Q: What does r2SCAN+rVV10 give for potassium sodium vanadium nitride (KNaV2N4) in No. 129?
A: The density is 3.40 g/cm³, the energy above competing phases is 20 meV/atom and the cohesive energy is 4.83 eV/atom.

Q: What does r2SCAN+rVV10 give for CIF3 in Cmce?
A: The density is 3.32 g/cm³, the energy above competing phases is 191 meV/atom and the cohesive energy is 3.70 eV/atom.

Q: What does DFT (r2SCAN) give for scandium manganese iron carbide (Sc2MnFeC2) in No. 111?
A: The density is 4.51 g/cm³, the cohesive energy is 5.54 eV/atom and the states at Fermi level is 0.245 per eV per atom.

Task: estimate the optB86b-vdW result for AuClSe2 in No. 63.
Answer: density 7.07 g/cm³, energy above competing phases -11 meV/atom and states at Fermi level 0.08 per eV per atom

Q: What does DFT (r2SCAN) give for Gd2NiSb2 in P63mc?
A: The density is 8.26 g/cm³, the energy above competing phases is 44 meV/atom, the cohesive energy is 4.62 eV/atom and the states at Fermi level is 0.08 per eV per atom.

Q: What does DFT (r2SCAN) give for rubidium strontium fluoride (RbSrF3) in No. 11?
A: The density is 3.47 g/cm³ and the cohesive energy is 4.65 eV/atom.

Task: estimate the DFT (r2SCAN) result for cesium sodium copper sulfide (CsNaCuS3) in No. 12.
Answer: density 3.82 g/cm³, energy above competing phases 84 meV/atom and cohesive energy 3.18 eV/atom

Task: estimate the DFT (r2SCAN) result for Al2Be18C11Si in No. 164.
Answer: density 2.59 g/cm³, energy above competing phases 16 meV/atom and cohesive energy 5.39 eV/atom

Task: estimate the r2SCAN+rVV10 result for the Ba-Pd-Zn compound BaPd3Zn5 in No. 63.
Answer: density 7.79 g/cm³, energy above competing phases 68 meV/atom, cohesive energy 3.10 eV/atom and states at Fermi level 0.40 per eV per atom

Q: What does DFT (r2SCAN) give for C14 ScMn2 in P63/mmc (no spin)?
A: The density is 6.29 g/cm³, the cohesive energy is 3.30 eV/atom and the states at Fermi level is 1.06 per eV per atom.

Task: estimate the hybrid DFT (HSE06) result for D-type Er2O7Si2.
Answer: density 6.01 g/cm³ and energy above competing phases -19 meV/atom
Measurements on it find a density of 5.98 g/cm³ (X-ray density).

Q: What does DFT (r2SCAN) give for strontium copper tungsten oxide (Sr2CuWO6) in No. 87?
A: The density is 6.94 g/cm³.

Task: estimate the r2SCAN+rVV10 result for At2Hg3Te2 in No. 166.
Answer: density 8.08 g/cm³ and energy above competing phases 45 meV/atom

Q: What does DFT (PBE) give for NiSbSe in No. 198?
A: The density is 7.47 g/cm³, the energy above competing phases is -21 meV/atom, the cohesive energy is 3.65 eV/atom and the states at Fermi level is 0.48 per eV per atom.

Q: What does r2SCAN+rVV10 give for potassium barium arsenide (K2BaAs2) in No. 136?
A: The density is 3.63 g/cm³, the energy above competing phases is 95 meV/atom and the cohesive energy is 2.80 eV/atom.

Q: What does DFT (r2SCAN) give for ZnCrSe2 in I-42d?
A: The density is 4.86 g/cm³, the energy above competing phases is 150 meV/atom, the cohesive energy is 3.14 eV/atom and the states at Fermi level is 0.37 per eV per atom.

Q: What does DFT (r2SCAN) give for the Ta-Cu-Ga compound TaCuGa in No. 63?
A: The density is 12.27 g/cm³, the energy above competing phases is -6 meV/atom, the cohesive energy is 5.15 eV/atom and the states at Fermi level is 0.32 per eV per atom.

Q: What does DFT (PBE) give for rubidium niobium molybdenum sulfide (RbNbMo2S3) in No. 11?
A: The density is 4.62 g/cm³, the energy above competing phases is 93 meV/atom, the cohesive energy is 5.06 eV/atom and the states at Fermi level is 0.53 per eV per atom.

Q: What does r2SCAN+rVV10 give for manganese uranium oxide (MnUO4) in No. 74?
A: The density is 7.89 g/cm³, the energy above competing phases is 35 meV/atom, the cohesive energy is 6.40 eV/atom and the states at Fermi level is 0.04 per eV per atom.
Measurements on it find a density of 7.54 g/cm³ (X-ray density).

Q: What does DFT (r2SCAN) give for sodium thallium molybdenum oxide (NaTl3Mo2O8) in No. 164?
A: The density is 6.39 g/cm³, the energy above competing phases is -1 meV/atom and the cohesive energy is 4.77 eV/atom.

Task: estimate the DFT (PBE) result for LaN2PaTe in No. 107.
Answer: density 8.23 g/cm³ and cohesive energy 6.53 eV/atom

Task: estimate the optB86b-vdW result for cesium actinium telluride (Cs2AcTe2) in No. 166.
Answer: density 4.54 g/cm³, energy above competing phases 60 meV/atom and states at Fermi level 0.54 per eV per atom

Task: estimate the DFT (PBE) result for bismuth fluoride (BiF3) in No. 148.
Answer: density 2.45 g/cm³, energy above competing phases 96 meV/atom and cohesive energy 3.82 eV/atom
When BiF3 (cubic D03 type, Fm-3m) is measured, the density is 8.73 g/cm³. When BiF3 (phase not stated) is measured, the cohesive energy is 3.47 eV per atom (heats of formation).

Task: estimate the r2SCAN+rVV10 result for ClGaTe in No. 58.
Answer: density 4.49 g/cm³, energy above competing phases -54 meV/atom and cohesive energy 3.16 eV/atom
Measurements on ClGaTe (phase not stated) find a density of 4.17 g/cm³.

Task: estimate the r2SCAN+rVV10 result for barium lead bromide (Ba3PbBr8) in No. 221.
Answer: density 4.81 g/cm³ and cohesive energy 3.95 eV/atom

Q: What does DFT (PBE) give for the U-Tc-Sn compound UTc2Sn in No. 194?
A: The density is 11.33 g/cm³ and the energy above competing phases is -29 meV/atom.

Task: estimate the r2SCAN+rVV10 result for tetragonal CsN3 in No. 140.
Answer: density 3.46 g/cm³, energy above competing phases -20 meV/atom and cohesive energy 4.04 eV/atom
Experiment gives it a density of 3.5 g/cm³ (approximate).

Q: What does DFT (r2SCAN) give for rubidium cobalt oxide (RbCo4O8) in No. 194?
A: The density is 4.10 g/cm³, the energy above competing phases is 33 meV/atom, the cohesive energy is 4.56 eV/atom and the states at Fermi level is 0.32 per eV per atom.

Task: estimate the DFT (r2SCAN) result for the Ta-Zn compound TaZn2 in No. 194.
Answer: density 11.86 g/cm³, energy above competing phases -33 meV/atom, cohesive energy 3.79 eV/atom and states at Fermi level 0.32 per eV per atom

Q: What does DFT (r2SCAN) give for neptunium rhodium silicide (NpRh2Si2) in No. 139?
A: The density is 9.97 g/cm³, the energy above competing phases is -105 meV/atom, the cohesive energy is 5.96 eV/atom and the states at Fermi level is 0.59 per eV per atom.

Task: estimate the DFT (r2SCAN) result for magnesium beryllium niobium sulfide (MgBe2Nb2S6) in No. 6.
Answer: density 3.77 g/cm³, energy above competing phases 33 meV/atom and cohesive energy 4.96 eV/atom

Task: estimate the DFT (r2SCAN) result for CrTaN2 in P63/mmc.
Answer: density 10.95 g/cm³, energy above competing phases 59 meV/atom, cohesive energy 6.31 eV/atom and states at Fermi level 0.07 per eV per atom